Computed values

r²SCAN gives a Si dangling bond with three C neighbors and an added F atom near the 4H-SiC(1-100)/SiO2 interface (distance 0.3 Å from interface 1 into 4H-SiC) (remark: one site in one model; the site was built around H, so may be tight; a lower structure may be missing; not checked against measurements) a binding energy (positive if bound) relative to interstitial F 5.1 Å into the 4H-SiC (Fermi level at the VBM of 4H-SiC) of 5.60 eV, a binding energy (positive if bound) relative to interstitial F 5.1 Å into the 4H-SiC (Fermi level at mid-gap of 4H-SiC) of 6.52 eV and a binding energy (positive if bound) relative to interstitial F 5.1 Å into the 4H-SiC (Fermi level at the CBM of 4H-SiC) of 5.16 eV.